| Compound | Space group | System | Theory | Result |
|---|---|---|---|---|
| lutetium lead tantalum oxide LuPb2TaO6 | No. 146 | - | LDA | hole mass (harmonic mean over directions) 1.117 m_e |
| 1:2 ordered perovskite Ba3NiNb2O9 | - | - | PBE+U | volume 14.0 Å³/atom |
| palladium platinum cobalt oxide PdPtCo2O4 | No. 12 | under uniaxial strain of +3% in the [001] direction | PBE | longest distance from Pt to its first shell of neighbours 2.001 Å; mean transverse strain -0.686 % |
| calcium strontium niobium oxide Ca3SrNb2O9 | No. 164 | - | PBEsol | volume 14.9 Å³/atom |
| FeCo2NiB4 | Pm | -1.5% biaxial strain in the (100) plane | PBE | theoretical band gap 0.00 eV |
| magnesium copper oxide Mg4CuO5 | No. 139 | biaxial ε∥ = -2%, (001) plane | PET-OMat-S (machine-learned potential) | energy relative to the unstrained cell 6.213 meV/atom; mean in-plane stress, positive in tension -5.304 GPa |
| magnesium copper zinc oxide Mg2CuZnO4 | No. 160 | - | PBE | density of states within about 0.2 eV of the Fermi level 0.405 states/eV per atom; spin polarisation near the Fermi level -99.95 %; largest spin moment on one atom 0.601 μB |
| WCoSi | Amm2 | -1.6% uniaxial strain along [010] | PET-OMAD-S (machine-learned potential) | energy relative to the unstrained cell 3.523 meV/atom; uniaxial stress, positive in tension -5.956 GPa |